Calculations on Mg2SnZn2Te5 (space group I-4m2, No. 119) with HSE06 yield a calculated minimum direct energy gap of 1.843 eV.

With MACE-MPA-0 (machine-learned potential), we obtain for MgCdY6Zn4 (space group P4/mmm, No. 123) a shear modulus (VRH average) of 27.74 GPa, a Young's modulus (Voigt–Reuss–Hill average) of 70.57 GPa, a C11 of 76.57 GPa, a C12 of 38.65 GPa, a C13 of 41.91 GPa and a C33 of 66.83 GPa.

With HSE06, we obtain for LaAuZnBi2 (space group P3m1, No. 156) a heat of formation of -0.55 eV per atom.

Calculations on C20H10Cl8O4 (space group P-1, No. 2) with HSE06+D3(BJ) (remark: doubtful: it includes the strain energy of another functional's geometry) yield a heat of formation of -0.22 eV per atom.

With r2SCAN, we obtain for InAl3As4 (space group Pmm2) a volume of 24.1 A^3/atom.

Calculations on Rb2NbBr2I4 (space group I4/mmm) with PBEsol yield a density of states within about 0.2 eV of the Fermi energy of 0.928 states/eV per atom.

With r2SCAN, we obtain for B2 NiMn ((001)-plane biaxial strain: +0.5%) a net spin moment of 2.42 μB per atom.

Calculations on Li3MgIn4 (space group P-4m2, No. 115) with PBEsol yield a density of states within about 0.2 eV of the Fermi energy of 0.373 states/eV per atom.

Calculations on LiAgC2 (space group P-6m2, No. 187) ((0001)-plane biaxial strain: +3%) with HSE06 yield a perpendicular strain ε_⊥ along the (0001) normal of -0.035 %.

With PBEsol, we obtain for BaCu4Sb2 (space group R-3m, No. 166) a heat of formation of -0.27 eV per atom.

With r2SCAN, we obtain for double perovskite LiLa2NbO6 (-0.5% uniaxial deformation along [001]) (remark: doubtful) a hole effective mass (harmonic mean over directions) of 2.411 mₑ.

With rigid-ion Morse (force field), we obtain for BaCu2O2 (space group I4_1/amd, No. 141) ((110)-plane biaxial strain: +1.5%) (remark: doubtful: it relaxed to a cell whose proportions differ from the given one's by over 8%) a strain energy per atom of 1.855 meV/atom and an average of the two in-plane principal stresses (tension taken as positive) of 1.218 GPa.

With vdW-DF-cx, we obtain for MnAgCuAl (space group F-43m, No. 216) a density of states within about 0.2 eV of the Fermi energy of 0.337 states/eV per atom, an average band velocity magnitude at E_F of 7.744 10⁵ m/s, a spin polarisation in the vicinity of the Fermi level of -7.20 % and a highest spin moment of any atom of 3.655 Bohr magnetons.

Calculations on SiHBr3 (space group P6_3, No. 173) (8 GPa) with HSE06+D3 yield a calculated band-gap energy of 5.12 eV.

Calculations on MnSiN2 (space group R-3m) with PBEsol+DMFT (remark: not the ground state) yield a largest screened d-shell local moment in the paramagnetic phase of 2.863 Bohr magnetons and a maximum instantaneous local moment of a d shell of 3.127 Bohr magnetons.

Calculations on InTe2 (space group P-3m1, No. 164) with HISS yield a C13 of 37.55 GPa, a C33 of 73.99 GPa, a C44 of 3.07 GPa, a Hill-averaged Poisson ratio of 0.408, a polycrystalline longitudinal sound velocity of 3.104 km/s and a transverse sound velocity v_t of the polycrystalline aggregate of 1.224 km/s.